DFT results

According to MACE-MPA-0+D3(BJ) (machine-learned potential), Al2 La1 O6 Y1 (space group No. 123) has a formation energy referenced to the Pm-3m phases of LaAlO3 and YAlO3 of 3.235 meV/atom.
At the DFT (PBE) level, Al4 La1 O12 Y3 (space group No. 229) (remark: doubtful: the cell and its end members may not have kept one structure) shows a formation energy referenced to the Pm-3m phases of LaAlO3 and YAlO3 of 3.137 meV/atom.
At the MACE-MPA-0+D3(BJ) (machine-learned potential) level, Al4 La3 O12 Y1 (space group No. 229) (remark: doubtful: the cell and its end members may not have kept one structure) shows a formation energy referenced to the Pm-3m phases of LaAlO3 and YAlO3 of 2.422 meV/atom.